{"compound": "hafnium zirconium nitride HfZr₂N₂", "space_group": "Immm, orthorhombic", "method": "DFT (r2SCAN)", "crystallographic density D_x [g/cm3]": 8.966, "average distance from each atom to its closest neighbor [angstrom]": 2.257, "a-axis length [angstrom]": 3.239, "unit-cell parameter b [angstrom]": 4.532, "lattice constant c [angstrom]": 9.815, "avg. NN distance at the Zr site (4 neighbors) [angstrom]": 2.270}
{"compound": "NaAuICl", "space_group": "R3m", "method": "GW (G0W0@HSE06)", "calculated E_g (direct) [eV]": 5.470}
{"compound": "MgZnS2", "space_group": "P3m1", "system": "+3% uniaxial strain along [1-100]", "method": "DFT-PBEsol", "lowest zone-centre optic mode frequency (negative when imaginary) [cm⁻¹]": 73.37, "directionally averaged lattice thermal conductivity κ_L at room temperature [W m-1 K-1]": 13.96, "κ_ph(300 K) perpendicular to the c axis [W m-1 K-1]": 15.09, "κ_L along the c axis at room temperature [W m-1 K-1]": 11.68, "average lattice thermal conductivity of the isotopically pure crystal at room temperature [W m-1 K-1]": 14.49}
{"compound": "Cs2GeCl5I", "space_group": "I4mm", "system": "+1.5% biaxial strain in the (110) plane", "method": "DFT (r2SCAN)", "(110) out-of-plane strain [%]": -1.260}
{"compound": "Sn₆Se₅Te", "space_group": "C2/m, monoclinic", "method": "PET-OMAD-S (machine-learned potential)", "formation enthalpy [eV per atom]": -0.41}
{"compound": "intermetallic MoCr₇", "space_group": "I4/mmm, tetragonal", "system": "(001)-plane biaxial strain: +2%", "method": "MACE-MPA-0 (machine-learned potential)", "energy difference ΔE with respect to the unstrained lattice [meV/atom]": 15.89, "average of the two in-plane principal stresses (tension taken as positive) [GPa]": 9.923}
{"compound": "Ge₂Si", "space_group": "I4₁/amd, tetragonal", "system": "(110)-plane biaxial strain: +2%", "method": "DFT (r2SCAN)", "a-axis length [angstrom]": 3.966, "lattice constant c [angstrom]": 17.05, "crystallographic density D_x [g/cm3]": 4.296, "average distance from each atom to its closest neighbor [angstrom]": 2.425, "shortest Si–X distance (X in the first shell) [angstrom]": 2.425, "distance from silicon to the furthest atom in its first coordination sphere [angstrom]": 2.425}
{"compound": "ZnCu₂SiS₂Se₂", "space_group": "Fmm2, orthorhombic", "system": "at 6 gigapascals", "method": "WC", "calculated band-gap energy [eV]": 0.98}